First-principles data

r2SCAN+rVV10 run on Sc/W co-doped tetragonal HfO2 (P42/nmc) with 12.5% Sc and 6.25% W on the cation sites, stress-free, Hf26Sc4W2O64 SQS supercell, one configuration (remark: not checked against measurements; the tetragonal cell is distorted, and is tetragonal only on average; the atoms moved further after the cell was relaxed, which leaves some stress) finished: shortest edge of the pseudocubic cell = 5.041 Å, middle edge of the pseudocubic cell = 5.065 Å, longest edge of the pseudocubic cell = 5.176 Å
harmonic transition-state theory on rev-vdW-DF2 run on the reaction H2O* → OH* + H* on Mo(321) precovered with 1.2 PhEt per nm², 1.67 nm² cell, PhEt: ethylbenzene (remark: this method missed its lab check on clean surfaces' barriers; any barrier to entering the layer is left out) finished: log10 of the reaction probability per collision from the gas (300 °C, if the layer doesn't block it) = 0.0
RPBE//r2SCAN+rVV10 run on 4H-SiC(000-1) surface with every top-layer C capped by one H, after 9.2 H per nm² are exchanged for I, reaction H(surface) + 1/2 I2(g) → I(surface) + 1/2 H2(g), 0.98 nm^2 surface supercell (remark: r2SCAN+rVV10 missed its lab check on metals; on the hexagonally stacked one of this polytype's two terraces; this coverage is unstable against its neighbours, or a lower structure was missed) finished: mean reaction energy (from zero up to this coverage) = 2.18 eV
harmonic transition-state theory on optB88-vdW//rev-vdW-DF2 run on reaction Ni(CO)4* → Ni(CO)3* + CO* on Ni-terminated δ-Ni2Si(100) (axes b < a < c) precovered with 13.4 Si per nm², cell cross-section 1.05 nm^2 (remark: the same calculation in rev-vdW-DF2 missed its lab check on clean surfaces' barriers; the surface itself rearranges; may be too fast, as any rise to the separated fragments isn't counted) finished: log10 of the forward rate constant in s⁻¹ (200 °C) = 8.3, log10 of the forward rate constant in s⁻¹ (300 °C) = 9.0, log10 of the forward rate constant in s⁻¹ (400 °C) = 9.6
HSE06 on r2SCAN geometries run on zinc interstitial in amorphous Zn2SiO4, E_F halfway between the valence and conduction band edges (remark: not checked against measurements; a learned potential made the glass) finished: most stable charge state = 2 e
ωB97X-D3(BJ) run on transition state for gas-phase ligand exchange between SiH3F and BH3 to give SiH4 and BH2F, singlet reaction channel finished: B-F distance (forming bond) = 1.54 Å, B-F Mayer bond order (forming bond) = 0.61
rev-vdW-DF2 run on solid Os(C9H12)(C6H10)(CO) (C9H12 has SMILES C1=CC2CC=CC(C1)C2, C6H10 has SMILES C=C(C)C(=C)C), hypothetical molecular crystal isostructural with its ruthenium counterpart, space group P-1, 2 formula units per primitive cell (remark: this method missed its lab check on differences between like compounds) finished: change in zero-point energy on sublimation = -1.8 kJ/mol
r2SCAN+rVV10 run on α-quartz SiO2(0001) with 9.7 geminal silanols per nm², etch step (*O)2Si(OH)2 + HF(g) + MeOH(g) → (*O)2SiF(OH) + CH3OH(g) + H2O(g) (HF replacing OH, with MeOH as the proton's relay), 1.44 nm² cell finished: zero-point correction to the activation barrier (from the adsorbed state) = 0.03 eV, zero-point correction to the transition-state energy (relative to the separated reactants) = 0.16 eV, zero-point correction to the co-adsorption energy of both molecules before reaction = 0.13 eV, zero-point correction to the reaction energy (from the separated reactants to the separated products) = 0.00 eV
G0W0@ωB97X-D3(BJ)//ωB97X-D3(BJ) run on gaseous Zr(OiPr), name: isopropoxozirconium (remark: not checked against measurements) finished: binding energy of occupied level 1 (counted from the highest, with levels of like energy grouped) = 5.8 eV, binding energy of occupied level 2 (counted from the highest, with levels of like energy grouped) = 6.3 eV, binding energy of occupied level 3 (counted from the highest, with levels of like energy grouped) = 6.7 eV, binding energy of occupied level 4 (counted from the highest, with levels of like energy grouped) = 11.1 eV, binding energy of occupied level 5 (counted from the highest, with levels of like energy grouped) = 13.3 eV, binding energy of occupied level 6 (counted from the highest, with levels of like energy grouped) = 13.9 eV
LAK on r2SCAN geometries run on amorphous oxide of In and Ga in the atomic ratio 2:1, O atom (bonded to 3 In and 1 Ga; 3.95 Å from the defect) at interstitial H (charge -1; as a hydroxyl; nearest metals Ga at 2.5 Å, In at 2.6 Å, In at 2.7 Å, Ga at 2.8 Å and In at 3.5 Å) (remark: such values missed their lab check; a learned potential made the glass; it may ionize in a larger cell; metals trap two of the electrons, and in HSE06 such forms are almost never as stable as charge +1) finished: quadrupole coupling C_Q of ¹⁷O = 2.08 MHz
HSE06 on r2SCAN geometries run on an extra Ir atom in amorphous SrTiO3, charge -1, Fermi level at mid-gap, mean over cells' lowest sites (remark: not checked against measurements; a learned potential made the glass) finished: solution energy (against a free Ir atom) = -2.54 eV
transition-state theory with Eckart tunneling on ωB97M-V//ωB97X-D3(BJ) run on the gas-phase addition MoO2(acac)2 + BH3 → MoH(O)(BH2O)(acac)2, acac: acetylacetonate (remark: not checked against measurements; overstated, as the saddle lies below the reactants; may be far slower at low pressure) finished: log10 of the rate constant in cm³ molecule⁻¹ s⁻¹ (100 °C, high-pressure limit) = -9.6, log10 of the rate constant in cm³ molecule⁻¹ s⁻¹ (200 °C, high-pressure limit) = -10.3, log10 of the rate constant in cm³ molecule⁻¹ s⁻¹ (300 °C, high-pressure limit) = -10.8, log10 of the rate constant in cm³ molecule⁻¹ s⁻¹ (400 °C, high-pressure limit) = -11.2